Simulation summary

C13H9ClF5N (space group Pc) by r2SCAN+rVV10 => shortest H–N distance 1.05 angstrom, shortest C–H distance 1.08 angstrom, shortest C–F distance 1.33 angstrom, shortest C–C bond length 1.38 angstrom, shortest H–Cl distance 2.01 angstrom
Co3Zr2Ge (space group R-3m) by r²SCAN => shortest Co–Ge distance 2.42 angstrom, shortest Zr–Co distance 2.84 angstrom
AuRb2F4 (space group P4/mmm) by r²SCAN => shortest Au–F distance 2.09 angstrom, shortest Rb–F distance 2.92 angstrom
Ba3PdAu (space group Amm2) by r²SCAN => shortest Ba–Pd distance 3.09 angstrom, shortest Ba–Au distance 3.29 angstrom
Ta2CAs (space group R3m) by r²SCAN => shortest Ta–C distance 2.21 angstrom, shortest Ta–As distance 2.65 angstrom
BiRaO3 (space group C2/m) by r²SCAN => shortest Bi–O distance 2.13 angstrom, shortest Ra–O distance 2.89 angstrom
GaIn2Ag3Se6 (space group C2) by r2SCAN+rVV10 => shortest Ga–Se distance 2.42 angstrom, shortest In–Se distance 2.58 angstrom, shortest Ag–Se distance 2.62 angstrom
Cu2Sn (space group P4/nmm) by r²SCAN => shortest Cu–Cu bond length 2.54 angstrom, shortest Cu–Sn distance 2.64 angstrom